[PBE0@PBE] 2H-SnS2 (No. 164), ultrathin sheet, 1-layer slab: conduction band minimum below the vacuum level = 4.59 eV; vs experiment: SnS2 (P-3m1): electron affinity = 4.2 eV